Q: What does vdW-DF-cx give for hexagonal PdY2As2 (P63mc, hexagonal) (remark: doubtful: it includes the strain energy of another functional's geometry)?
A: The E_form is -1.37 eV per atom.